Simulation summary

[r²SCAN+rVV10] CrAsS (#31): formation enthalpy = -0.60 eV per atom